Dy4Mg2O12SiZr (P-1)
functional: r²SCAN
ρ: 7.41 g/cm³
decomposition energy (negative if stable): 81 meV per atom

AuCdGe11O42Tb11 (P-3m1)
functional: r²SCAN
ρ: 7.85 g/cm³
decomposition energy (negative if stable): 6 meV per atom

AlBe3N7Ti4 (P3m1)
functional: GGA-PBEsol
ρ: 4.40 g/cm³
decomposition energy (negative if stable): 55 meV per atom
DOS(E_F): 0.24 per eV per atom

Hf2O3Ti (P-62m)
functional: r²SCAN
ρ: 10.71 g/cm³
energy of cohesion: 7.10 eV atom⁻¹
DOS(E_F): 0.022 per eV per atom

AlO6Pt3 (P21/m)
functional: r²SCAN
ρ: 9.96 g/cm³
decomposition energy (negative if stable): 112 meV per atom
energy of cohesion: 4.93 eV atom⁻¹
DOS(E_F): 0.04 per eV per atom

FeCo2Si6 (I4/mmm)
functional: r²SCAN
ρ: 4.99 g/cm³
decomposition energy (negative if stable): 71 meV per atom
energy of cohesion: 4.97 eV atom⁻¹
DOS(E_F): 0.42 per eV per atom

O2PdRb5Te (P4/mmm)
functional: r²SCAN+rVV10
ρ: 3.89 g/cm³
decomposition energy (negative if stable): 14 meV per atom
energy of cohesion: 2.97 eV atom⁻¹

F5Ni2 (C2/c)
functional: r²SCAN+U
ρ: 4.52 g/cm³
decomposition energy (negative if stable): 69 meV per atom